DFT results

Q: What does ωB97X-D3(BJ) give for the pre-reactive complex for gas-phase ligand exchange between Nb(CH3)3Cl2 and SiH3N(CH3)2 to give Nb(N(CH3)2)(CH3)2Cl2 and SiH3CH3 (singlet state)?
A: The Nb-C distance (bond that the reaction breaks) is 2.17 Å, the Nb-C Mayer bond order (bond that the reaction breaks) is 1.12, the Si-N distance (bond that the reaction breaks) is 1.80 Å, the Si-N Mayer bond order (bond that the reaction breaks) is 0.83, the Nb-N distance (bond that the reaction forms) is 2.44 Å and the Nb-N Mayer bond order (bond that the reaction forms) is 0.29.

Task: estimate the ωB97X-D3(BJ) result for the transition state of the gas-phase ligand exchange NbCp(CO)4 + Al(CH3)3 → Nb(CH3)(CO)4 + Al(CH3)2Cp (reaction path with 2S+1 = 1).
Answer: Nb-C distance (breaking bond) 3.39 Å, Nb-C Mayer bond order (breaking bond) 0.07, Al-C distance (breaking bond) 2.16 Å, Al-C Mayer bond order (breaking bond) 0.59, Nb-C distance (forming bond) 2.40 Å and Nb-C Mayer bond order (forming bond) 0.53

Task: estimate the ωB97X-D3(BJ) result for gaseous NbPhCl4 (name: tetrachloro(phenyl)niobium).
Answer: Nb-C distance (center to ligand) 2.108 Å, shortest Nb-Cl distance (center to ligand) 2.264 Å, longest Nb-Cl distance (center to ligand) 2.305 Å, smallest C-Nb-Cl angle 85 degrees, largest C-Nb-Cl angle 119 degrees and smallest Cl-Nb-Cl angle 92 degrees